{"compound": "CF adsorbed on Rh(100)", "method": "rev-vdW-DF2", "net Bader charge on the adsorbate [e]": -0.43, "work function change on adsorption (one adsorbate per 1.16 nm²) [eV]": 0.14, "highest harmonic wavenumber of the adsorbate [cm-1]": 977}